According to DFT-r2SCAN, a Zn atom (bonded to 3 O; to 4 O without the defect; 1.83 Å from the defect) at an O vacancy holding one H (charge -1; as H on metal; the missing O was bonded to 4 Zn; nearest metals Zn at 1.6 Å, Zn at 1.6 Å, Zn at 1.8 Å, Zn at 2.1 Å and Zn at 3.3 Å) in amorphous InZnO_x (In/Zn = 1/2) (remark: not checked against measurements; a learned potential made the glass; it may ionize in a larger cell; metals trap two of the electrons, and in HSE06 such forms are almost never as stable as charge +1; without the cell's charged background, about 0.2 eV higher per unit of positive charge; with the core hole its sign may differ) has an initial-state zinc 1s core-electron binding energy minus its mean value in the film without defects of 0.56 eV and an initial-state zinc 1s core-electron binding energy minus that of the same atom without the defect of 0.67 eV.